When the gas-phase reaction SiH3Et → SiH2 + C2H6 is calculated with CCSD(T)//PBE0-D3(BJ) (remark: the same calculation in ωB97M-V missed its lab check), the activation enthalpy at 298 K (one step) is 287.7 kJ/mol.

We ran r2SCAN + T-matrix and Boltzmann transport on Na on In's site in ZnInGaO4 [R3m] (ordered model, charge -2, no free-carrier scattering, 1e20 defects/cm³, averaged over directions) (remark: this method missed its lab check on dopants that give free carriers; the change in the bonds probably reaches beyond the atoms calculated; the real, disordered material conducts heat much less well) and found that its lattice thermal conductivity at 300 K (with only the defect's mass change) is 23.0 W/(m K).

When CH2CCHCH* + O* → CH2CCHC* + OH* on Rh(111) is calculated with harmonic transition-state theory on r2SCAN+rVV10//rev-vdW-DF2 (remark: the same calculation in rev-vdW-DF2 missed its lab check on barriers; the slab's lower magnetic state isn't used), the log10 of the forward rate constant in s⁻¹ (200 °C, per site at unit coverages) is -0.6, the log10 of the forward rate constant in s⁻¹ (300 °C, per site at unit coverages) is 1.9, the log10 of the forward rate constant in s⁻¹ (400 °C, per site at unit coverages) is 3.6 and the log10 of the backward rate constant in s⁻¹ (300 °C, per site at unit coverages) is 3.4.

We ran transition-state theory on PBE0-D3(BJ) with Lindemann falloff on the gas-phase reaction CH3CH(OH)CH2NCH2 → CH2CHCH2NCH2 + H2O (remark: the same calculation in ωB97M-V missed its lab check on main-group rates) and found that its log10 of the rate constant in s⁻¹ (300 °C, in 100 Pa of N2) is -11.3.

When the reaction Ru(dmpd)2(g) + 3 CH3CH2OH(g) → Ru(s) + 3 CH3CHO(g) + 7 C2H4(g) (dmpd: 2,4-dimethylpentadienyl) is calculated with r2SCAN+rVV10//rev-vdW-DF2 (remark: this method missed its lab check, putting depositions too far uphill), the electronic reaction energy is 5.77 eV, the reaction free energy with each gas at 1 bar (200 °C) is 0.14 eV, the reaction free energy with each gas at 1 bar (300 °C) is -0.89 eV and the reaction free energy with each gas at 1 bar (400 °C) is -1.90 eV.

We ran r2SCAN+rVV10 on initially bare Ge(100), with buckled dimers (p(2×2)), after adsorbing 6.3 HCl per nm² (1.28 nm² cell) (remark: a rebuilt layer, which a real surface needn't reach) and found that its mean Bader charge before the modification (surface Ge bonded to 1 Cl of the added atoms) is 0.06 e, its mean Bader charge after the modification (surface Ge bonded to 1 Cl of the added atoms) is 0.48 e, its mean length of the intact back bonds to Ge before the modification (surface Ge bonded to 1 Cl of the added atoms) is 2.494 Å and its mean length of the intact back bonds to Ge after the modification (surface Ge bonded to 1 Cl of the added atoms) is 2.462 Å.

We ran r2SCAN on a boron interstitial defect (B_i) in GeSi3 [P-4m2] (ordered alloy) (remark: this charge state isn't settled) and found that its distance from the B atom to its nearest neighbour, Si (charge -1) is 1.98 Å.

When P substituting for Al at the Σ3 (112)[1-10] symmetric tilt grain boundary in L12 Al3Sc (one solute atom per 1.64 nm²) is calculated with r2SCAN (remark: not checked against measurements; the host has moments that may be an artifact; the cut leaves faces that lie above the crystal's plain ones), the Rice-Wang change in the work of separation per solute atom (negative if embrittling) (solute left where the cleavage finds it) is -0.48 eV, the change in the work of separation per area (solute left where the cleavage finds it) is -0.05 J/m² and the free-surface segregation energy from a substitutional site in bulk Al3Sc (negative if bound) (solute left where the cleavage finds it) is -1.70 eV.

We ran HSE06//r2SCAN+rVV10 on the removal of one surface atom as H2O(g) on otherwise bare Y2O3(111) slab in the bixbyite structure carrying 4.6 adsorbed HCl per nm² (A = 1.94 nm² per surface cell) (remark: not checked against measurements; a rebuilt layer, which a real surface needn't reach; an upper bound) and found that its removal energy (at the easiest site found, with any ligands taken from the surface) is 1.17 eV.

We ran r2SCAN+rVV10 on the reaction N-H* + MoCl5 → N-MoCl4* + HCl at a full inhibitor layer of 1,2,4-triazole (bound by triazole + NH2* → C2H2N3* + NH3; 3.4 per nm²), less one molecule per cell, on amorphous Si3N4 surface with 4.3 NH2 nm⁻² and 4.3 NH nm⁻² (slab cell with a surface area of 1.16 nm²) (remark: an unconfirmed saddle; one patch of a glass that a learned potential made; the slab has a lower form) and found that its reacting Mo-N distance at the transition state is 1.97 Å, its reacting N-H distance at the transition state (shorter of two) is 1.79 Å, its reacting N-H distance at the transition state (longer of two) is 2.99 Å, its reacting Mo-Cl distance at the transition state is 3.14 Å and its reacting H-Cl distance at the transition state is 1.33 Å.

When the elementary step SiI* + H* → HI* + Si* on NbSi2(10-12) with Si termination is calculated with r2SCAN+rVV10//rev-vdW-DF2 (remark: not checked against measurements; a pose with a barely broken bond is lower), the reaction energy (each species adsorbed separately) is 1.68 eV.

When CF3COOH adsorbed on the clean RuO2(110) surface (molecular adsorbate, areal density 0.85 nm⁻²) is calculated with rev-vdW-DF2 (remark: at best metastable, as a reacted form is lower in r2SCAN+rVV10), the shortest bond from adsorbate O to surface Ru is 2.12 Å.